DFT results

Calculations on tetragonal PPd<sub>2</sub>SiSr (I4mm) (on the lattice of SrPd2GeP) with r2SCAN yield a lowest optical phonon at the zone centre (negative if imaginary) of 78.12 cm⁻¹.